{"formula": "NbK₃O₈", "sg": "No. 121", "case": "N_O defect (3-fold site), 1/16 substitution", "xc": "vdW-DF", "remark": "doubtful: it includes the strain energy of another functional's geometry", "energy of substitution [eV]": 2.51}
{"formula": "Ga₂InLi₂As", "sg": "No. 156", "case": "Ge_Ga defect (next to 1 As, 3 In and 3 Li), 1/12 substitution", "xc": "PBE", "remark": "doubtful: it includes the strain energy of another functional's geometry", "energy of substitution [eV]": 0.27}
{"formula": "C15 Zn₂Mg", "sg": "No. 227", "case": "Sc_Mg defect, 1/8 substitution", "xc": "SCAN", "remark": "doubtful: it includes the strain energy of another functional's geometry", "energy of substitution [eV]": -0.86}
{"formula": "GaBAs₂", "sg": "No. 160", "case": "Si_Ga defect, 1/7 substitution", "xc": "LDA", "remark": "doubtful: it includes the strain energy of another functional's geometry", "energy of substitution [eV]": 0.86}
{"formula": "WThB₄", "sg": "No. 65", "case": "Ta_W defect, 1/4 substitution", "xc": "PET-OMat-S (machine-learned potential)", "energy of substitution [eV]": -0.43}
{"formula": "SiC", "sg": "No. 166", "case": "As_Si defect, 1/14 substitution", "xc": "PBE", "energy of substitution [eV]": 1.86}
{"formula": "GaLiS₂", "sg": "No. 122", "case": "Cl_S defect, 1/16 substitution", "xc": "MACE-MPA-0 (machine-learned potential)", "energy of substitution [eV]": -0.22}
{"formula": "Al₂InSb₃", "sg": "No. 1", "case": "Zn_Al defect (site 4 of 4), 1/8 substitution", "xc": "PET-MAD-S 1.6 (machine-learned potential)", "energy of substitution [eV]": 0.36}